Crystal; Symmetry; Theory; Magnetic moment [μB per atom]
Ti2V2O9; R-3m, No. 166; DFT (r2SCAN); 0.00
KTi3Cl6; P-31m, No. 162; r2SCAN+rVV10; 0.00